Simulation summary

Rh2TaGa (Fm-3m, cubic)
functional: DFT-r2SCAN
remark: the magnetic order is undecided
magnetic moment: 0.15 μB per atom

Sc2Ir6B (Fm-3m, cubic)
functional: DFT-PBEsol
magnetic moment: 0.00 μB per atom

Mg4Pt2GaGe (P4/mmm, tetragonal)
functional: DFT-r2SCAN
magnetic moment: 0.00 μB per atom

Ca3AgZn (Pmc21, orthorhombic)
functional: DFT-r2SCAN
magnetic moment: 0.00 μB per atom

LaCdSbO (P4/nmm, tetragonal)
functional: DFT-r2SCAN
magnetic moment: 0.00 μB per atom

HoB6 (Pm-3m)
functional: DFT-r2SCAN
remark: 4f moments left out
magnetic moment: 0.00 μB per atom

NdPtIn (P-62m, hexagonal)
functional: DFT-r2SCAN
remark: 4f moments left out
magnetic moment: 0.00 μB per atom

PdGeSe (P213)
functional: r2SCAN+rVV10
magnetic moment: 0.00 μB per atom

CaLaMgTaO6 (Pc, monoclinic)
functional: DFT-HSE06
magnetic moment: 0.00 μB per atom

LiAcBi (P-6m2, hexagonal)
functional: DFT-PBEsol
magnetic moment: 0.25 μB per atom

CdAl4Sb4S (Cm, monoclinic)
functional: r2SCAN+rVV10
magnetic moment: 0.00 μB per atom

ScVO2(SeO3)2 (P21/c)
functional: DFT-HSE06
magnetic moment: 0.00 μB per atom

ZrRuSi (P-62m, hexagonal)
functional: DFT-r2SCAN
magnetic moment: 0.00 μB per atom

ScAsS (P4/nmm, tetragonal)
functional: r2SCAN+rVV10
magnetic moment: 0.00 μB per atom

Zn3CoFe8O16 (Cm, monoclinic)
functional: r2SCAN+U
magnetic moment: 0.00 μB per atom

La2NiP (Cmcm)
functional: DFT-r2SCAN
magnetic moment: 0.00 μB per atom

Cu3Be (P4/mmm, tetragonal)
functional: DFT-r2SCAN
magnetic moment: 0.00 μB per atom

MgCdSi2P4 (I-4)
functional: DFT-r2SCAN
magnetic moment: 0.00 μB per atom

Ag2HgSnTe3S (Cm)
functional: r2SCAN+rVV10
magnetic moment: 0.00 μB per atom

Mg2Cd3TeS4 (I-4m2, tetragonal)
functional: r2SCAN+rVV10
magnetic moment: 0.00 μB per atom

RbPd4Sb12 (Im-3, cubic)
functional: DFT-r2SCAN
magnetic moment: 0.00 μB per atom

Ni3InSn2 (P6/mmm)
functional: DFT-r2SCAN
magnetic moment: 0.00 μB per atom

sodalite-type tetracalcium trialuminate
functional: DFT-r2SCAN
magnetic moment: 0.00 μB per atom

Ca(SH)I (P63mc, hexagonal)
functional: r2SCAN+rVV10
magnetic moment: 0.00 μB per atom

Ag3GeO4 (P-43n, cubic)
functional: DFT-r2SCAN
magnetic moment: 0.12 μB per atom

cubic Laves phase SrPd2
functional: DFT-r2SCAN
magnetic moment: 0.00 μB per atom

SrV4S8 (R3m, rhombohedral)
functional: DFT-r2SCAN
magnetic moment: 0.46 μB per atom

La2BiO2 (I4/mmm)
functional: DFT-r2SCAN
magnetic moment: 0.00 μB per atom

iron pyroborate (P-1, triclinic)
functional: r2SCAN+U
magnetic moment: 0.00 μB per atom

CuRuO4 (Cmmm, orthorhombic)
functional: DFT-HSE06
magnetic moment: 0.00 μB per atom

HfTeS (P3m1)
functional: r2SCAN+rVV10
magnetic moment: 0.00 μB per atom

ZrTi4N2 (R-3m, rhombohedral)
functional: DFT-r2SCAN
remark: the magnetic order is undecided
magnetic moment: 0.00 μB per atom